| compound | case | theory | remark | result |
|---|---|---|---|---|
| boron at the coincidence-lattice interface of rhodium (111) with the oxygen-terminated (0001) face of α-quartz SiO$_2$ | A = 0.81 nm² per solute, coincidence lattice of 13:4 surface meshes, azimuthal rotation 13.9°, SiO$_2$ strained by -1.5% and -1.5% | DFT (PBEsol) | the same calculation in r2SCAN missed its lab check; an idealized interface, with no sites tried inside the SiO2; the fracture surfaces are metastable; the bare oxygen-rich face may have a lower form | ΔW$_{sep}$ per solute atom (Rice-Wang), solute on the Rh fracture surface, negative for embrittlement 0.80 eV |
| Mn at the Σ9 (111)/(-1-15)[1-10] asymmetric tilt grain boundary in fcc Cu | one solute atom per 1.00 nm² | RPBE | only its sign in r2SCAN was checked against measurements | solute-induced change in the work of separation per solute atom in the Rice-Wang model, solute staying where cleavage leaves it (negative = embrittling) 0.23 eV |
| Mn at the coincidence interface of Ru(0001) with Si-terminated 3C-SiC(111) | one solute atom per 0.76 nm², matched at 4:3 surface cells, rotated by 30°, SiC strained by 1.4% and 1.4% | RPBE | the same calculation in r2SCAN missed its lab check; an idealized interface, with no sites tried inside the SiC; includes a transfer of charge that parted faces wouldn't have | effect of solute on work of separation, per solute atom, Rice-Wang (positive = cohesion-enhancing, negative = embrittling), SiC-side fracture surface carrying the solute 0.18 eV |
| Pd atom at the Σ3 twist boundary on the (110) plane of bcc Mo | A = 0.84 nm² per solute | RPBE | only its sign in r2SCAN was checked against measurements | solute-induced change in the work of separation per solute atom in the Rice-Wang model, solute staying where cleavage leaves it (negative = embrittling) -0.80 eV |
| Cl at the (11-21)[1-100] symmetric tilt grain boundary in hcp Ru | one solute atom per 0.84 nm² | DFT (r2SCAN) | only its sign was checked against measurements; the host has moments that may be an artifact | solute-induced change in the work of separation per solute atom in the Rice-Wang model, solute staying where cleavage leaves it (negative = embrittling) -5.05 eV; change in work of separation per unit area (solute left in its as-cleaved position) -0.97 J/m² |
| interstitial O at the coincidence interface of Al-terminated θ-CuAl2(001) with TiN(001) | A = 0.72 nm² per solute, coincidence lattice of 1:4 surface meshes, azimuthal rotation 0°, TiN strained by 0.3% and 0.3% | RPBE | the same calculation in r2SCAN missed its lab check; an idealized interface, with no sites tried inside the TiN | effect of solute on work of separation, per solute atom, Rice-Wang (positive = cohesion-enhancing, negative = embrittling), TiN-side fracture surface carrying the solute 0.71 eV |
| Cu replacing Ni at the Σ9 (221) symmetric tilt boundary about [1-10] in CsCl-type NiAl | A = 0.74 nm² per solute | RPBE | not checked against measurements; the cut leaves faces that lie above the crystal's plain ones | change in Griffith work of interfacial separation per solute atom (Rice-Wang, negative if embrittling), solute at the energetically preferred site on either fracture surface -0.38 eV |
| Mo at the Σ3 (112)[1-10] symmetric tilt grain boundary in fcc Rh | one solute atom per 0.71 nm² | DFT (r2SCAN) | only its sign was checked against measurements | solute-induced change in the work of separation per solute atom in the Rice-Wang model, solute staying where cleavage leaves it (negative = embrittling) 0.19 eV; change in work of separation per unit area (solute left in its as-cleaved position) 0.04 J/m² |
| B at the Rh(111)/TiN(111) coincidence interface with N-terminated TiN | A = 1.00 nm² per solute, coincidence lattice of 16:13 surface meshes, azimuthal rotation 13.9°, TiN strained by -0.4% and -0.4% | DFT (PBEsol) | the same calculation in r2SCAN missed its lab check; an idealized interface, with no sites tried inside the TiN | effect of solute on work of separation, per solute atom, Rice-Wang (positive = cohesion-enhancing, negative = embrittling), TiN-side fracture surface carrying the solute -2.04 eV |
| Cl substituting for Al at the Σ5 (210)[001] symmetric tilt grain boundary in L12 Al3Sc | one solute atom per 1.12 nm² | DFT (r2SCAN) | not checked against measurements | change in Griffith work of interfacial separation per solute atom (Rice-Wang, negative if embrittling), solute at the energetically preferred site on either fracture surface -3.02 eV; change in the Griffith work of interfacial separation due to the solute (most stable site on either fracture surface) -0.43 J/m²; fracture-surface segregation energy, lowest over the sites of both surfaces, relative to substitutional solute in bulk Al$_3$Sc (negative = attractive) -4.54 eV |
| interstitial H at the coherent interface of C54 TiSi2(001) with O-terminated α-quartz SiO2(0001) | one solute atom per 0.59 nm², matched at 1:1 surface cells, rotated by 0.1°, SiO2 strained by -2.9% and -3.4%, with a the shortest axis and c the longest | DFT (PBEsol) | the same calculation in r2SCAN missed its lab check; an idealized interface, with no sites tried inside the SiO2; the conductor would break within itself first; the fracture surfaces are metastable; the bare oxygen-rich face may have a lower form | effect of solute on work of separation, per solute atom, Rice-Wang (positive = cohesion-enhancing, negative = embrittling), TiSi$_2$-side fracture surface carrying the solute -0.58 eV |
| C impurity at a coherent Rh(111)–Ru(0001) interface | one solute per 0.75 nm² of interface, lattice-matched at 1:1 surface cells with a 0° twist, mismatch strain of -0.6% and -0.6% taken up by Ru | DFT (r2SCAN) | this method missed its lab check; an idealized interface, with no sites tried inside the Ru; the host has moments that may be an artifact; the conductor would break within itself first | ΔW$_{sep}$ per solute atom (Rice-Wang), solute on the Rh fracture surface, negative for embrittlement -0.67 eV; change in work of separation per unit area (solute on the Rh fracture surface) -0.14 J/m² |